Calculated properties

C1 N2 Nb3 (No. 187), neutral N self-interstitial, calculated in a cell of 24 atoms by DFT-PBE → density of states N(E) averaged over approximately EF ± 0.4 eV 0.240 states/eV per atom
Ge1 Si1 Ti1 (No. 43), Zr-on-Ti substitution, 25% Zr substitution by DFT (LDA) → density of states N(E) averaged over approximately EF ± 0.4 eV 0.359 states/eV per atom
MoGe2 (Pnma), Sb substituting for Ge (10-fold site), 6.25% Sb by DFT-PBE → density of states N(E) averaged over approximately EF ± 0.4 eV 0.176 states/eV per atom
C1 Si3 (No. 115), neutral antisite Si on the C sublattice, calculated in a cell of 32 atoms by vdW-DF → density of states N(E) averaged over approximately EF ± 0.4 eV 0.083 states/eV per atom
Co1 Fe1 Si4 (No. 166) by DFT-PBE → density of states N(E) averaged over approximately EF ± 0.4 eV 0.574 states/eV per atom
In1 P1 Pt5 (No. 123), neutral Pt vacancy (12-fold site), calculated in a cell of 28 atoms by DFT-PBEsol → density of states N(E) averaged over approximately EF ± 0.4 eV 0.254 states/eV per atom
Mo3 S8 Ta1 (No. 44), Sb-on-S substitution (site 1 of 4), 6.25% Sb substitution by PBE+D3(BJ) (remark: doubtful) → density of states N(E) averaged over approximately EF ± 0.4 eV 0.363 states/eV per atom
TaW (Cmmm), neutral Ta vacancy, 32-atom cell by DFT-PBE → density of states N(E) averaged over approximately EF ± 0.4 eV 0.740 states/eV per atom
alpha-ZrSi, Nb-on-Zr substitution, 25% Nb doping, -0.75% biaxial strain in the (010) plane by DFT-PBE → density of states N(E) averaged over approximately EF ± 0.4 eV 0.400 states/eV per atom
fcc Al, neutral interstitial N, calculated in a cell of 36 atoms by AM05 → density of states N(E) averaged over approximately EF ± 0.4 eV 0.401 states/eV per atom
C2 Si1 W1 (No. 160), neutral Si vacancy, calculated in a cell of 28 atoms by DFT-PBE → density of states N(E) averaged over approximately EF ± 0.4 eV 0.376 states/eV per atom
Ni4 P4 Sr1 Zr1 (No. 12), neutral P vacancy (site 1 of 2), calculated in a cell of 30 atoms by DFT-PBE → density of states N(E) averaged over approximately EF ± 0.4 eV 0.447 states/eV per atom
YGa2 (P6/mmm), Sn substituting for Ga, 25% Sn by LDA (VWN) → density of states N(E) averaged over approximately EF ± 0.4 eV 0.361 states/eV per atom
Cr2 N5 Ti3 (No. 166), C-on-N substitution (next to 6 Ti), 6.67% C substitution by vdW-DF2 (remark: not the ground state) → density of states N(E) averaged over approximately EF ± 0.4 eV 0.394 states/eV per atom, spin polarization near the Fermi level 8.43 %, cell spin magnetic moment 15.13 Bohr magnetons, highest spin magnetic moment among all atomic sites 2.509 Bohr magnetons
As2 Eu1 In2 (No. 194), neutral In self-interstitial, calculated in a cell of 30 atoms by DFT-PBEsol (remark: doubtful) → density of states N(E) averaged over approximately EF ± 0.4 eV 0.637 states/eV per atom, spin polarization near the Fermi level 76.10 %
SrPdPt (Imma) by WC → density of states N(E) averaged over approximately EF ± 0.4 eV 0.526 states/eV per atom
C5 Nb2 Ta2 Ti1 (No. 8), neutral Nb vacancy (site 2 of 2), calculated in a cell of 30 atoms by DFT-PBE → density of states N(E) averaged over approximately EF ± 0.4 eV 0.279 states/eV per atom
δ′-NbN, P-on-N substitution, 25% P substitution by DFT (LDA) → density of states N(E) averaged over approximately EF ± 0.4 eV 0.396 states/eV per atom
1T-TiS2 (P-3m1), under +1.5% of biaxial strain in the (0001) plane by DFT-PBE (remark: doubtful: the average over energy may be far from the value at the Fermi level itself, and can even change the other way) → density of states N(E) averaged over approximately EF ± 0.4 eV 0.206 states/eV per atom
C38-type MnAlGe, neutral antisite Mn on the Al sublattice, calculated in a cell of 24 atoms by DFT-PBEsol → density of states N(E) averaged over approximately EF ± 0.4 eV 0.578 states/eV per atom, spin polarization near the Fermi level -25.61 %, cell spin magnetic moment 17.04 Bohr magnetons, highest spin magnetic moment among all atomic sites 2.814 Bohr magnetons
Mo2 W1 (No. 164), Cr-on-W substitution, 25% Cr substitution by WC → density of states N(E) averaged over approximately EF ± 0.4 eV 0.687 states/eV per atom
Cu6 Pt1 Rh1 (No. 187), neutral antisite Rh on the Cu sublattice (site 1 of 2), calculated in a cell of 24 atoms by DFT-PBEsol → density of states N(E) averaged over approximately EF ± 0.4 eV 0.713 states/eV per atom
C3 Nb1 Ta5 (No. 8) by DFT-r2SCAN → density of states N(E) averaged over approximately EF ± 0.4 eV 0.362 states/eV per atom
B3 Co1 Ni2 (No. 38), neutral B vacancy (site 3 of 4), calculated in a cell of 36 atoms by DFT-PBE → density of states N(E) averaged over approximately EF ± 0.4 eV 0.454 states/eV per atom